Computed values

r2SCAN predicts that MgIr3Ga2 [P4/mmm] has a magnesium electric field gradient (Vzz) of 0.50 ×10²¹ V/m², a (Vxx − Vyy)/Vzz at the Mg site of 0.00, a magnitude of CQ(Mg) of 2.40 MHz, a frequency of the uppermost Mg NQR line of 0.721 MHz, a gallium electric field gradient (Vzz) of -0.55 ×10²¹ V/m² and a (Vxx − Vyy)/Vzz at the Ga site of 0.00. r²SCAN+rVV10 gives Fr₅RbH₆ (francium rubidium hydride) [C2/m] a rubidium electric field gradient (Vzz) of 0.44 ×10²¹ V/m², a (Vxx − Vyy)/Vzz at the Rb site of 0.59, a magnitude of CQ(Rb) of 1.42 MHz and a frequency of the uppermost Rb NQR line of 0.750 MHz. r²SCAN+rVV10 gives MgSbS2Cl [C2/m] an antimony electric field gradient (Vzz) of -22.0 ×10²¹ V/m², a (Vxx − Vyy)/Vzz at the Sb site of 0.09, a magnitude of CQ(Sb) of 289 MHz, a frequency of the uppermost Sb NQR line of 86.4 MHz, a chlorine electric field gradient (Vzz) of -4.49 ×10²¹ V/m² and a (Vxx − Vyy)/Vzz at the Cl site of 0.71. r2SCAN predicts that NbNiRu₂ intermetallic [P4/mmm] has a niobium electric field gradient (Vzz) of -0.60 ×10²¹ V/m², a (Vxx − Vyy)/Vzz at the Nb site of 0.00, a magnitude of CQ(Nb) of 4.65 MHz, a frequency of the uppermost Nb NQR line of 0.774 MHz, a nickel electric field gradient (Vzz) of 0.81 ×10²¹ V/m² and a (Vxx − Vyy)/Vzz at the Ni site of 0.00. r²SCAN+rVV10 gives C₆O₃N₆ [P6₃/m] an oxygen electric field gradient (Vzz) of -15.4 ×10²¹ V/m², a (Vxx − Vyy)/Vzz at the O site of 0.19, a magnitude of CQ(O) of 9.56 MHz and a frequency of the uppermost O NQR line of 2.85 MHz. r2SCAN predicts that La4CoBi [C2/m] has a cobalt electric field gradient (Vzz) of -10.6 ×10²¹ V/m², a (Vxx − Vyy)/Vzz at the Co site of 0.28, a magnitude of CQ(Co) of 108 MHz, a frequency of the uppermost Co NQR line of 22.9 MHz, a bismuth electric field gradient (Vzz) of 18.6 ×10²¹ V/m² and a (Vxx − Vyy)/Vzz at the Bi site of 0.41. r2SCAN gives DyPtAl intermetallic [Pnma] an aluminum electric field gradient (Vzz) of -1.15 ×10²¹ V/m², a (Vxx − Vyy)/Vzz at the Al site of 0.66, a magnitude of CQ(Al) of 4.08 MHz and a frequency of the uppermost Al NQR line of 1.14 MHz. r2SCAN predicts that Sr₂CuGa intermetallic [P2₁/m] has a copper electric field gradient (Vzz) of -6.88 ×10²¹ V/m², a (Vxx − Vyy)/Vzz at the Cu site of 0.14, a magnitude of CQ(Cu) of 36.6 MHz, a frequency of the uppermost Cu NQR line of 18.4 MHz, a gallium electric field gradient (Vzz) of 5.13 ×10²¹ V/m² and a (Vxx − Vyy)/Vzz at the Ga site of 0.96. r2SCAN predicts that Mo4SiB [P4/mcc] has a boron electric field gradient (Vzz) of 1.15 ×10²¹ V/m², a (Vxx − Vyy)/Vzz at the B site of 0.00, a magnitude of CQ(B) of 1.13 MHz and a frequency of the uppermost B NQR line of 0.565 MHz. r2SCAN predicts that La₄Sn₂Sb (lanthanum tin antimonide) [I-42d] has a lanthanum electric field gradient (Vzz) of -5.29 ×10²¹ V/m², a (Vxx − Vyy)/Vzz at the La site of 0.36, a magnitude of CQ(La) of 26.4 MHz, a frequency of the uppermost La NQR line of 5.58 MHz, a tin electric field gradient (Vzz) of 4.78 ×10²¹ V/m² and a (Vxx − Vyy)/Vzz at the Sn site of 0.31. r²SCAN+U predicts that MnTaNbO₆ (manganese tantalum niobium oxide) [P2₁2₁2] has a tantalum electric field gradient (Vzz) of 14.9 ×10²¹ V/m², a (Vxx − Vyy)/Vzz at the Ta site of 0.38, a magnitude of CQ(Ta) of 1140 MHz, a frequency of the uppermost Ta NQR line of 241 MHz, a niobium electric field gradient (Vzz) of 6.61 ×10²¹ V/m² and a (Vxx − Vyy)/Vzz at the Nb site of 0.35. r2SCAN predicts that EuP₆N₁₂H₄ [Fmm2] has a europium electric field gradient (Vzz) of -16.1 ×10²¹ V/m², a (Vxx − Vyy)/Vzz at the Eu site of 0.04, a magnitude of CQ(Eu) of 351 MHz, a frequency of the uppermost Eu NQR line of 105 MHz, a hydrogen electric field gradient (Vzz) of 3.37 ×10²¹ V/m² and a (Vxx − Vyy)/Vzz at the H site of 0.17.